We ran ωB97M-V//ωB97X-D3(BJ) on the gas-phase dissociation HfOF2⁻ → HfOF + F⁻ (remark: not checked against measurements) and found that its 0 K dissociation energy is 4.91 eV. We ran ωB97M-V//ωB97X-D3(BJ) on H⁻ formation from gas-phase SnH₃(OH)⁻ by neutral loss of SnH₂(OH) (remark: not checked against measurements; the ion is at best metastable) and found that its 0 K dissociation energy is 2.29 eV.